[r²SCAN] FeHfAs (Pnma), (013)-oriented surface: surface energy = 1.52 J/m2
[r²SCAN] CsPd2P4 (I4/mmm), (111) surface: surface energy = 0.38 J/m2
[r2SCAN+rVV10] SnGe₈ (P3̄), (011̄1)-oriented surface: surface energy = 1.22 J/m2
[r²SCAN] Ga₆La (Cmcm), (101)-oriented surface: surface energy = 0.78 J/m2